## magnesium boronitride in #123, (001) plane strained biaxially by +1.6%
MN12-SX results
calculated E_g^dir: 1.397 eV

## Cd3Zn4Se7 in R3m, -1% biaxial strain in the (0001) plane
DFT-HSE06 results
calculated E_g^dir: 1.698 eV
E_strained − E_unstrained: 1.661 meV per atom
mean in-plane stress σ_∥ (positive = tensile): -1.053 GPa

## TiBaP₂S₈ in #147, biaxially strained by +4.5% in the (0001) plane, cell otherwise fixed
DFT-HSE06 results
calculated E_g^dir: 1.720 eV

## GaIn₃As₃Sb in #6, in the In₃GaP₃Sb lattice
DFT-HSE06 results
calculated E_g^dir: 0.188 eV